Simulation summary

## Pt(111) (clean surface), surface Pt atom (bonded to 9 Pt, and to In of the adsorbate; level with the adsorbate-free surface's top heavy atom; one of 3 alike) beside the adsorbed product of the step InMe3 → InMe2* + Me*, adsorbed at a surface density of 0.94 × 10¹⁴ per cm²
r2SCAN ΔSCF on r2SCAN+rVV10 geometries results
remark: its lab check passed, but had no case like this; the program warned about the relaxation's electronic state; the product may have lower forms
Pt 4f7/2 core-level binding energy (CLBE, Fermi-level reference, aligned to one measured peak): 70.87 eV
Pt 4f7/2 CLS relative to the substrate component: -0.19 eV
initial-state Pt 4f7/2 chemical shift referenced to the substrate signal: -0.38 eV
screening component of the substrate-referenced platinum 4f7/2 binding-energy shift: 0.19 eV

## adatom on W(110), reaction W(CO)* + CO(g) → W(CO)2* at the added W atom (originally bonded to 4 W), A = 1.77 nm² per surface cell
r2SCAN+rVV10 results
remark: not checked against measurements; a state may be metastable
ligand uptake energy (negative = exothermic): -2.68 eV

## SiH4 on Br-precovered Mo(321) (7.2 Br/nm²), lateral cell area: 1.11 nm²
RPBE//rev-vdW-DF2 results
remark: the same calculation in rev-vdW-DF2 missed its lab check on clean surfaces; an adsorbed state may be short-lived; it may split as it lands
adsorption energy E_ads (negative = bound): 0.46 eV

## reaction of aqueous HF plus H3O⁺ that breaks the Hf–N bond in a Hf(OH)3-NH2 cluster representing the oxidized surface of hafnium nitride, 3 extra explicit H2O, [preassociated etchant] = 1 M, via initial coordination of the entering group to the metal
ωB97M-V/C-PCM//B3LYP-D4 results
remark: this method missed its lab check; the change with temperature is unreliable; the metal has fewer neighbors than in many solids, so may react far more easily than its film; the metal may hold too few waters; ωB97M-V's barriers on metals are below measured ones
per-bond log10 TST rate (rate in s⁻¹) for 1 M preassociated etchant at T = 80 °C: 6.3

## a-Ga-Zn-O (cation ratio Ga:Zn = 2:1), Ga atom (with a share of the trapped electrons; neighbours O at 1.87, 1.89 and 1.94 Å; nearest metal Ga at 2.43 Å; 1.31 Å from the defect) at an O vacancy (charge 0; the missing O was bonded to 3 Ga; nearest metals Ga at 1.3 Å, Ga at 1.8 Å, Ga at 2.9 Å, Zn at 3.4 Å and Ga at 3.5 Å)
r²SCAN results
remark: such values missed their lab check; a learned potential made the glass; includes a lasting rearrangement of the glass; the sign means little, as η is near 1
⁷¹Ga C_Q: 19.8 MHz
quadrupole asymmetry parameter η: 0.93

## F⁻-induced Ti–O bond scission in the TiO2 model cluster Ti(OH)3-OTi(OH)3 in water, plus 4 explicit H2O, etchant conc. 1 M, route beginning with attachment of the incoming group to the metal
ωB97M-V/SMD//B3LYP-D4 results
remark: this method missed its lab check; the change with temperature is unreliable; the metal has fewer neighbors than in many solids, so may react far more easily than its film; the metal may hold too few waters; ωB97M-V's barriers on metals are below measured ones; forms with a further bridge, which can be much lower, were left out
free energy of activation ΔG_act (80 °C, max. rise from reactants or any prior minimum): 37.5 kJ/mol
log10(k_Eyring/s⁻¹) per bond at 80 °C with 1 mol/L etchant: 7.3

## the reaction CH2CCHCHCHCCH* → CHCCHCHCHCCH* + H* on Rh(100)
r2SCAN+rVV10//rev-vdW-DF2 results
remark: the same calculation in rev-vdW-DF2 missed its lab check
energy barrier for the surface reaction from the adsorbed initial state: 0.24 eV
apparent activation energy relative to the gas-phase reactant: -7.10 eV

## TiN(100) (clean surface), Cl atom (in Cl3Si; bonded to Si) of the adsorbed product of the step SiCl3* → SiCl2* + Cl* (earlier: Si2Cl6 dissociates at its bond to SiCl3; SiCl3 = trichlorosilyl), adsorbed at a surface density of 0.86 × 10¹⁴ per cm²
r2SCAN on r2SCAN+rVV10 geometries results
remark: the program warned about the relaxation's electronic state; the product may have lower forms; a charge-transfer final state, so the main line may lie higher
net Bader charge of the core-ionized chlorine atom, core-hole charge included: -0.05 e
ΔN_Bader of the adsorbate (core-hole state minus ground state, overestimates charge transfer): 0.61

## Si(111), with one OH on each top Si atom, surface O atom (bonded to H, and to In of the adsorbate; accepting 2 H bonds from O, donating an H bond to O; 1.3 Å above the adsorbate-free surface's top heavy atom) beside reacted InMe3 (split into C2H7InO (with OH from the slab, with no bond to the surface) and CH3 (on Si)), coverage 0.87 per nm²
HSE06 ΔSCF on r2SCAN+rVV10 geometries results
remark: its lab check passed, but had no case like this; an idealized termination; other products may be lower
O 1s BE (vs. E_vac of the adsorbate-free surface, one-point calibration to experiment): 535.59 eV

## hafnia [Pca2_1, #29], vacancy-Mg pair (V_O–Mg_Hf), charge -1, spin 1/2, on the O site with 3 Hf at a mean 2.10 Å, about C1 symmetry, nucleus: O with 2 Hf at 2.00 to 2.08 Å and 1 Mg at 2.12 Å, 3.18 Å from the atom with the most spin
r2SCAN on HSE06 geometries results
remark: the electron may be partly the host's own; the sign means little, as η is near 1
¹⁷O nuclear quadrupole coupling e²Qq/h: 0.92 MHz

## gas-phase dissociation Hf(OMe)4(PMe3)⁺ → Hf(OMe)3(PMe3) + OCH3⁺ (rearranged)
ωB97M-V//ωB97X-D3(BJ) results
remark: not checked against measurements
0 K dissociation energy: 4.82 eV

## bcc niobium metal, diffusion of the In_Nb-V_Nb complex, path: the lowest for long-range travel
RPBE results
remark: a rival form or path lies close; the same calculation in PBEsol missed its lab check
migration volume ΔV_m = ∂E_m/∂P: 0.1 Å3
lowest slope of migration energy vs. tensile biaxial strain in the (110) plane among hop orientations: -74 meV/%
strain derivative of the migration barrier for biaxial strain in the (110) plane (tensile positive), maximum over orientations: 46 meV/%
smallest signed change in migration barrier per unit tensile strain over all orientations, uniaxial stress along [100]: -13 meV/%
maximum strain derivative of the migration barrier over orientations, uniaxial stress along [100] (tensile strain positive): 6 meV/%

## wurtzite gallium(III) nitride, F-Ca pair (F_i–Ca_Ga), charge -1, C1 symmetry, local vibrational mode: the highest of 9, mostly of atoms other than the defect's F
r²SCAN results
isotopic shift in harmonic frequency on replacing ¹⁴N with ¹⁵N at a site 2.36 Å from the defect's F: -24.2 cm^-1

## formation of Sb(N(CH3)2)2(SiH3) and SiH3N(CH3)2 from Sb(N(CH3)2)3 and Si2H6 in the gas phase
PBE0-D3(BJ) on a saddle from the learned potential OrbMol-v2 results
remark: not checked against measurements; DFT didn't confirm this saddle
electronic energy of the singlet transition state relative to the separated reactants: 91.4 kJ/mol

## amorphous InGaZnO4 surface with 6.9 OH groups per nm², band of the In-O stretch of OH bonded to Al and In (mixed with the bend of OH bonded to Al and In; the higher in wavenumber of 2 such; one mode per cell) at the reacting site before the step O-H* + O-AlMe2* → (O)2AlMe* + CH4 (earlier: AlMe3 monomer binds at O-H and loses Me as CH4), A_cell = 1.2 nm²
rev-vdW-DF2 results
remark: such values missed their lab check in r2SCAN+rVV10; one small patch, and a learned potential made the glass
wave number (harmonic): 391 cm^-1

## alpha-Al2O3 [R-3c], Ga on Al's site next to La on Al's site, charge -1, spin 1/2, about C1 symmetry, nucleus: Ga with 5 O at 1.98 to 2.26 Å, part of the defect and with the most spin
HSE06 results
remark: this charge is never the stable one; the isotropic part lacks core polarization
gallium-69 hyperfine parameter along the principal axis of weakest coupling: 8620 MHz
gallium-69 hyperfine parameter along the principal axis of second-strongest coupling: 8622 MHz
principal value of A(⁶⁹Ga) with the greatest magnitude: 8653 MHz

## ZrI4/Al(CH3)3/H2 thermal ALD of ZrAl3 on Al-terminated D0₂₃ ZrAl3(110), doses: 10 Pa for 2 s then 100 Pa for 10 s then 100 Pa for 10 s, with 5 s purges
a mean-field microkinetic model on RPBE//rev-vdW-DF2 (worse than guessing on published processes) results
remark: this model missed its lab check; saturation is unsure, as dense layers rebuild the surface; no growth of ZrAl3, with solid C favoured; that may be false, as this functional puts deposition too far uphill; the co-reactant alone keeps depositing its own metal; a gap in growth may be false, as a full layer can jam in the model
net Al atom uptake per ALD cycle at 300 °C: 0.00 atoms/nm²
net Zr atom uptake per ALD cycle at 300 °C: 0.00 atoms/nm²

## the reactant complex of the gas-phase protolysis NbH3Cp2 + HCOOH → NbH3(HCOO)Cp + CpH, singlet
ωB97X-D3(BJ) results
H–C distance (bond formed in the reaction): 2.86 Å
MBO of the H–C bond that forms in the reaction: 0.00

## single cobalt adatom on two pseudomorphic layers of Ni on Co(0001)
RPBE results
remark: not checked against measurements; the added element's arrangement is assumed
E_d (hopping, easiest direction): 0.093 eV

## inward diffusion of C at the Al-terminated NiAl(100) surface, 1.5 C atoms/nm², from its most stable site on the surface to that up to 2.15 Å deep
BEEF-vdW on rescaled rev-vdW-DF2 geometries results
remark: not checked against measurements; the saddle leads to a state with a displaced host atom
overall barrier height excluding zero-point energy: 2.18 eV

## excess hydrogen atom in a-W36Si14N50, one supercell, rate-limiting saddle of the lowest-barrier percolating path, W at 1.68 Å and N at 1.89 and 2.15 Å nearby, without ZPE
RPBE on rescaled r2SCAN geometries results
remark: not checked against measurements; a site's energy may be too low, if the glass itself settled; for H in metallic glasses such barriers are mostly above the measured ones; a learned potential made the glass
energy barrier to diffusion E_diff: 1.86 eV

## α-cristobalite SiO2(101) surface with 4.9 single silanols/nm², etch step (*CH2)(*O)2SiF + H(g) → (*CH2)(*O)SiF• + *OH (H• breaking the Si-O back bond, from the O side; CH2 in place of one of the site's O neighbours), 1.63 nm² slab model
HSE06-D3(BJ)//r2SCAN+rVV10 results
remark: not checked against measurements
product energy minus the sum of the isolated reactant energies: 1.19 eV

## platinum dialuminide [Fm-3m, #225], CaF2-type, [110] compression, all other stresses relaxed to zero
r²SCAN results
lateral strain in the [001] direction at 0.8% axial compression: 0.4 %
lateral strain in the [001] direction at 2% axial compression: 1.0 %
lateral strain in the [001] direction at 4% axial compression: 2.3 %
lateral strain in the [001] direction at 5% axial compression: 3.0 %

## product-side complex in the gas-phase protolytic ligand exchange Rh(CH3O)F5 + CH3OH → Rh(CH3O)2F4 + HF, S = 1/2
r2SCAN-D4//ωB97X-D3(BJ) results
remark: not checked against measurements; spin-contaminated; a ground state's spin is unsure
enthalpy change from the free reactants at 298 K: -134.4 kJ/mol

## oxygen at the coincidence-lattice interface of copper (111) with the (0001) face of β-phase Si3N4, 0.50 nm² of interface per solute atom, surface cell ratio 9:1, relative rotation 0°, residual Si3N4 strain -0.3% / -0.3%
RPBE results
remark: the same calculation in r2SCAN missed its lab check; an idealized interface, with no sites tried inside the Si3N4; the fracture surfaces are metastable; the conductor would break within itself first; includes a transfer of charge that parted faces wouldn't have
Δ(2γ_int) per solute atom in the Rice-Wang model, solute on the Si3N4 fracture surface (negative = embrittling): 1.47 eV

## rutile-structured GeO2 (110) surface without adsorbates, etch step *Ge + *OH + HCl(g) → *Ge-Cl + H2O(g) (HCl turning OH into H2O; once the site has reacted with 1 HCl), 1.07 nm² slab model
HSE06-D3(BJ)//r2SCAN+rVV10 results
remark: not checked against measurements; a better way to the gas may need less; sensitive to the slab's thickness
largest forward energy span between any two states of the reaction profile, including desorption: 2.07 eV

## amorphous mixed oxide of indium, gallium and zinc in the atomic proportions 1:2:1, O atom (bonded to 2 In and 1 Ga; 2.62 Å from the defect) at an O vacancy with one H 3.9 Å away (charge -1; as H on metal; the missing O was bonded to 1 In, 2 Ga and 1 Zn; the metals nearest to the vacant site are Ga at 1.8 Å, In at 2.0 Å, In at 2.2 Å, Zn at 2.5 Å and In at 3.2 Å)
LAK on r2SCAN geometries results
remark: such values missed their lab check; a learned potential made the glass; the structure isn't a minimum in HSE06; metals trap two of the electrons, and in HSE06 such forms are almost never as stable as charge +1
nuclear quadrupole coupling constant C_Q of ¹⁷O: 4.39 MHz

## bare Al(111), intact adsorbed HCOOH, coverage 0.91 per nm²
r2SCAN on r2SCAN+rVV10 geometries results
WF after adsorption: 3.85 eV

## beta-gallium(III) oxide, Zn-F pair (Zn_Ga–F_O), ground-state configuration in each charge state
DD-r2SCAN results
remark: not checked against measurements
lowest eigenvalue of the elastic dipole tensor in charge state 0 (positive for lattice expansion): 2.6 eV
intermediate eigenvalue of the elastic dipole tensor in charge state 0 (positive for lattice expansion): 3.8 eV
elastic dipole tensor, max. principal value (q = 0, > 0 for expansion): 4.4 eV

## gas-phase dissociative ionization e⁻ + SiI(NMe2)2 → Si(NMe2)2⁺ + I + 2 e⁻
CCSD(T)//ωB97X-D3(BJ) results
remark: not checked against measurements
minimum energy thermochemically required for the reaction at 0 K: 8.92 eV

## amorphous Ga-Zn oxide (Ga:Zn = 5:1), Zn atom (neighbours O at 1.86, 1.87, 2.11 and 2.42 Å; nearest metal Ga at 2.81 Å; 2.44 Å from the defect) at an O vacancy (charge +2; the missing O was bonded to 2 Ga and 1 Zn; nearest metals Ga at 1.8 Å, Zn at 2.4 Å, Ga at 2.5 Å, Ga at 3.2 Å and Ga at 3.5 Å)
HSE06 ΔSCF on r2SCAN geometries results
remark: not checked against measurements; a learned potential made the glass; without the cell's charged background, about 0.2 eV higher per unit of positive charge
Zn 2p core-level binding energy shift relative to the Zn average in the defect-free film: 0.89 eV

## amorphous In-Zn oxide (In:Zn = 1:1), In atom (bonded to 5 O; 2.59 Å from the defect) at interstitial H (charge +1; as a hydroxyl; nearest metals Zn at 2.3 Å, Zn at 2.3 Å, Zn at 2.6 Å, In at 2.6 Å and In at 2.8 Å)
r²SCAN results
remark: such values missed their lab check, which had only other elements; a learned potential made the glass
¹¹⁵In quadrupolar coupling constant C_Q: -266 MHz
quadrupole asymmetry parameter η: 0.27